{"formula": "copper", "sg": "Fm-3m", "case": "silver impurity atom on the (111) facet, stepped (557) surface, no reconstruction, close-packed A steps separated by 12.4 Å terraces, one step-edge Cu replaced by Ag every 7.6 Å along the edge", "xc": "DFT (PBEsol)", "remark": "converged only to about 0.04 eV", "change in work function (Φ − Φ_clean) [eV]": 0.00}
{"formula": "SOCl2 on the 2×1 reconstructed Si(100) surface terminated by one H per dimer atom", "case": "undissociated, 0.85 molecules/nm²", "xc": "ωB97M-V//r2SCAN+rVV10", "remark": "not checked against measurements; at best metastable, as a reacted form is lower in r2SCAN+rVV10", "ΔE_ads (negative means binding) [eV]": -0.40}
{"formula": "a-GaZnO (Ga:Zn = 1:1)", "case": "Ga atom (neighbours O at 1.84, 1.85 and 1.87 Å; nearest metal Zn at 2.58 Å; 1.48 Å from the defect) with the most spin in its sphere at an O vacancy (charge +1; the missing O was bonded to 2 Ga and 1 Zn; nearest metals Ga at 1.5 Å, Ga at 2.0 Å, Zn at 2.1 Å, Ga at 3.3 Å and Ga at 3.4 Å)", "xc": "LAK on r2SCAN geometries", "remark": "not checked against measurements; a learned potential made the glass; the isotropic part lacks core polarization; this form is never the stable one in HSE06", "⁶⁹Ga isotropic hyperfine coupling constant [MHz]": 1430, "⁶⁹Ga hyperfine tensor principal component with the smallest absolute value [MHz]": 1348, "principal ⁶⁹Ga hyperfine coupling constant of intermediate magnitude [MHz]": 1352, "gallium-69 principal hyperfine parameter A of largest magnitude [MHz]": 1590}
{"formula": "H2* dissociation to 2 H* on C2H5/Ru(0001) at a coverage of 5.9 C2H5/nm²", "case": "surface cell area 1.02 nm²", "xc": "RPBE//rev-vdW-DF2", "remark": "not checked against measurements; a stray imaginary mode, so a lower structure may lie near; an adsorbed state may be short-lived", "ΔE of reaction with adsorbates at infinite separation [eV]": -0.96}
{"formula": "non-crystalline InGaZnO4 carrying 6.9 OH per nm² of surface", "case": "N atom (bonded to 2 C and Si, and to Ga of the surface) of intact adsorbed SiH3(NMe2), at a coverage of 0.86/nm²", "xc": "r2SCAN ΔSCF on r2SCAN+rVV10 geometries", "remark": "its lab check passed, but had no case like this; one small patch, and a learned potential made the glass; the surface is metastable, as it has a lower form; partly dissociated, with a bond stretched by over 18%", "N 1s XPS binding energy referred to the vacuum level of the surface before adsorption and calibrated to a single measured peak [eV]": 403.62}
{"formula": "AlMe2Cl adsorbed on bare amorphous HfO2", "case": "undissociated, 0.84 molecules/nm²", "xc": "rev-vdW-DF2//r2SCAN+rVV10", "remark": "not checked against measurements; one small patch, and a learned potential made the glass", "adsorption energy relative to ½ [AlMe2Cl]2 [eV]": -2.25}
{"formula": "stepped Ir(211) with one Ir atom at a depth of 4.6 Å replaced by Mo", "xc": "RPBE on rescaled rev-vdW-DF2 geometries", "remark": "the same calculation in rev-vdW-DF2 missed its lab check on pure metals", "formation energy of substitutional Mo on the Ir site (referenced to the elemental solids) [eV]": -1.07}
{"formula": "perovskite SrTiO3", "case": "(110) film at -2% biaxial strain, space group Imm2, pseudocubic axes a ≤ b", "xc": "r2SCAN+rVV10", "remark": "not checked against measurements", "lattice constant a [Å]": 3.885, "unit cell parameter b [Å]": 3.885, "cell parameter along the c axis [Å]": 3.819, "V per formula unit [Å³]": 57.62, "mean interoctahedral B–X–B bond angle [deg]": 170.3, "maximum absolute deviation of the lattice angles α, β, γ from 90° [deg]": 1.9}
{"formula": "4H-carborundum", "sg": "P6_3mc", "case": "tungsten interstitial (W_i), 4H polytype, charge +3, spin 1/2, about Cs symmetry, nucleus: Si with 4 C at 1.77 to 2.04 Å and 1 W at 2.33 Å, 2.33 Å from the atom with the most spin, mean of 2 alike", "xc": "PBEsol on HSE06 geometries", "remark": "the isotropic part lacks core polarization", "A_iso(²⁹Si) [MHz]": 4.30, "A_dip(²⁹Si) (A∥ = A_iso + 2A_dip) [MHz]": -1.75}
{"formula": "amorphous SiO2 with 4.1 OH per nm², carrying the product of O-H* + Mo(cht)(CO)3 → O-Mo(CO)3(cht·H)*", "case": "H2 adsorbed, 1.45 nm² supercell", "xc": "r2SCAN+rVV10", "remark": "one patch of a glass that a learned potential made; the slab has a lower form", "μ_cell(after adsorption) − μ_cell(before adsorption), positive for the positive end outward [e Å]": -0.09, "ΔE_ZPE of adsorption [eV]": 0.07, "harmonic-limit adsorption entropy at 250 °C, 1 bar [J/(mol K)]": -83}
{"formula": "pristine (100) surface of TiN", "case": "MoO2Cl2 adsorbed on a full inhibitor layer of ethanol (bound by EtOH → C2H5O* + ½ H2; 6.7 per nm²), 10 Pa gas pressure, 1.78 nm² cell", "xc": "transition-state theory on rev-vdW-DF2//r2SCAN+rVV10", "remark": "not checked against measurements; its electronic state is in doubt; the adsorbed precursor is ionized, so this holds only at about one per cell; with estimated vibrations", "log10(equilibrium coverage) of the molecularly adsorbed species at 400 °C, as a fraction of sites and with reactions neglected": -9.2}
{"formula": "hafnium disilicide", "sg": "Cmcm", "case": "0.2 at.% Hf-rich", "xc": "RPBE + dilute-defect thermodynamics", "remark": "the same calculation in r2SCAN missed its lab check on diffusion in compounds", "effective diffusion activation energy along [100] at 300 °C, Si vacancy mechanism, sum of formation and migration energies [eV]": 1.36, "E_a = E_f + E_m for diffusion along [100] mediated by Hf antisite-vacancy pairs at 300 °C, effective value [eV]": 2.61, "apparent activation energy of a-axis diffusion by the Si interstitial mechanism at 300 °C, including defect formation and migration [eV]": 4.57}
{"formula": "aqueous-phase [Cu(C3H3N2)2]−", "case": "linear, singlet, ligand bound by 2 ring N; ligand, in any protonation state: pyrazole", "xc": "ωB97M-V/SMD//B3LYP-D4 with no outer waters", "WBI(Cu–N_ring)": 0.30}
{"formula": "aqueous-phase [Ga(NH3)(H2O)5]3+", "case": "singlet state, octahedral geometry", "xc": "ωB97M-V/SMD//B3LYP-D4 with no outer waters", "net atomic charge of gallium from intrinsic atomic orbitals [e]": 1.42, "intrinsic atomic orbital charge on the ammonia ligand [e]": 0.33, "average IAO charge per water ligand [e]": 0.25, "most positive H atomic charge (IAO) [e]": 0.457}
{"formula": "gas-phase reaction GaMe2Et → GaMeEt + Me", "xc": "a collision-limit estimate on r2SCAN-D4//PBE0-D3(BJ)", "remark": "not checked against measurements", "log₁₀ of the upper-bound high-pressure-limit rate coefficient in s⁻¹ at 200 °C": -14.2, "log₁₀ of the upper-bound high-pressure-limit rate coefficient in s⁻¹ at 300 °C": -8.5, "log₁₀ of the upper-bound high-pressure-limit rate coefficient in s⁻¹ at 400 °C": -4.6}
{"formula": "polar Pca2₁ HfO2 containing Ba on 3.12% of cation sites together with compensating O-site vacancies on 1.56% of O sites", "case": "(001) thin film, -2% epitaxial strain, one Hf31BaO63 SQS supercell, lowest unconstrained path found for ferroelectric switching of 32 f.u.", "xc": "HSE06 on r2SCAN+rVV10 geometries", "remark": "not checked against measurements; the path passes a structure below both polar states", "transition-state energy for polarization switching, relative to the initial polar state [meV per formula unit]": 32.2}
{"formula": "the gas-phase reaction Ir(EtCp)(cod) → Ir(EtCp) + cod", "case": "cod: 1,5-cyclooctadiene", "xc": "CCSD(T)//PBE0-D3(BJ)", "remark": "not checked against measurements", "bond-breaking enthalpy at 298 K [kJ mol⁻¹]": 506.8}
{"formula": "P42/nmc-phase HfO2 whose cation sites are 6.25% Al and whose O sites are 1.56% vacant, the vacancies compensating the dopant", "case": "polar-phase (001) in-plane lattice, ε_∥ = +3%, this phase in its lowest-energy epitaxial orientation, single quasirandom Hf30Al2O63 supercell", "xc": "r2SCAN+rVV10", "remark": "not checked against measurements; the tetragonal cell is distorted, and is tetragonal only on average", "average ion-clamped dielectric constant ε_∞": 4.51}
{"formula": "the gas-phase dissociative electron attachment e⁻ + CH2SH → H2CS⁻ + H", "case": "parent molecule: sulfanylmethyl radical", "xc": "ωB97M-V//ωB97X-D3(BJ)", "remark": "not checked against measurements", "0 K thermochemical threshold energy [eV]": 1.36}
{"formula": "Sb-doped monoclinic HfO2 (P21/c) with Sb on 18.8% of cation sites and charge-compensating vacancies on 4.69% of O sites", "case": "zero stress, one Hf26Sb6O61 special quasirandom structure (SQS)", "xc": "r2SCAN+rVV10", "remark": "not checked against measurements", "average ion-clamped dielectric constant ε_∞": 4.87}
{"formula": "initial complex formed between NbI5 and SiCl2 in the gas phase en route to the insertion product Nb(SiCl2I)I4", "case": "singlet spin state", "xc": "ωB97X-D3(BJ)", "entropy with respect to the infinitely separated reactants (298 K, 1 bar) [J/(mol K)]": -171.9, "internuclear distance R(Nb–Cl) of the additional bond between the two reactant fragments [Å]": 2.59, "bond order (Mayer) of the additional Nb···Cl bonding interaction between the reactants": 0.59, "net Hirshfeld charge on the first reactant moiety [e]": 0.13}
{"formula": "amorphous In-Ga-Zn-O (In:Ga:Zn = 2:1:2)", "case": "Zn atom (bonded to 4 O; 3.87 Å from the defect) at interstitial H (charge +1; as a hydroxyl; nearest metals In at 2.5 Å, Ga at 2.7 Å, In at 2.7 Å, In at 2.9 Å and Ga at 2.9 Å)", "xc": "LAK on r2SCAN geometries", "remark": "such values missed their lab check; a learned potential made the glass", "⁶⁷Zn quadrupole coupling C_Q (eQV_zz/h) [MHz]": 15.2}
{"formula": "aluminium oxide", "sg": "R-3c", "case": "corundum structure, (01-12)[0-111] shear, all other stress components relaxed", "xc": "DFT (r2SCAN)", "bond distance r_Al–O (bond with the largest elongation, shear strain 0%) [Å]": 1.967, "bond distance r_Al–O (bond with the largest elongation, shear strain 1.4%) [Å]": 1.971, "bond distance r_Al–O (bond with the largest elongation, shear strain 3.5%) [Å]": 1.979, "bond distance r_Al–O (bond with the largest elongation, shear strain 7%) [Å]": 1.998, "bond distance r_Al–O (bond with the largest elongation, shear strain 10.5%) [Å]": 2.025, "bond distance r_Al–O (bond with the largest elongation, shear strain 14%) [Å]": 2.067}
{"formula": "hydroxylated m-ZrO2(-111) with 4.5 bridging OH/nm²", "case": "bis(ethylcyclopentadienyl)ruthenium adsorbed on a full inhibitor layer of butanal (bound by butanal + H* → C4H9O*; 3.0 per nm²), less one molecule per cell,, 1.33 nm² supercell", "xc": "transition-state theory on optB88-vdW//r2SCAN+rVV10", "remark": "not checked against measurements; with estimated vibrations", "Arrhenius parameter E_a of molecular desorption at 250 °C [eV]": 1.24, "log10[k_des,mol (s⁻¹)] at 150 °C": 3.5, "log10[k_des,mol (s⁻¹)] at 250 °C": 6.3, "log10[k_des,mol (s⁻¹)] at 350 °C": 8.2}